DFT results

Crystal  Space group  System  Functional  Workfunction [eV]
MgScY2O  P4/mmm, No. 123  (100) surface, YScO termination above YMg  r²SCAN  3.10
ZnNi3Sc4  P4/mmm, No. 123  (100) surface, Sc2NiZn termination above Sc2Ni2  r²SCAN  3.66